First-principles data

| formula | space group | system | functional | result |
|---|---|---|---|---|
| RhGeO<sub>4</sub> | #65 | (010) surface, film thickness 12.6 Å | vdW-DF3-opt1 | work function 6.9 eV |
| 3R graphite (carbon) | - | - | HSE06 | calculated gap between filled and empty levels 0.033 eV |